Simulation summary

Within r²SCAN (CP2K, on a learned potential's structure, mesh ang: 28, transmission mesh ang: 130), a Σ3(111) grain boundary in Mo with S in hole 1 and S for its tight atom is found to have a resistance-area product of 2.147 fΩ m².
the Ru (21-30) grain boundary (structure 2) was studied in r²SCAN (CP2K, on a learned potential's structure), where its resistance-area product equals 1.036 fΩ m².
the Mo Σ3(112) GB with a vacancy at the tight site (2× supercell) was studied in LDA (SIESTA, unrelaxed, minimal basis), where its resistance-area product equals 0.5796 fΩ m².
the C-doped Cu Σ17(530) grain boundary (interstitial site 1) was studied in LDA (CP2K, on a learned potential's structure), where its resistance-area product equals 0.3837 fΩ m².